DFT results

tetradymite Bi₂STe₂ | HSE06+D3(BJ) | wavenumber of the lowest-lying optical phonon at the Brillouin zone centre (negative if imaginary): 40.72 1/cm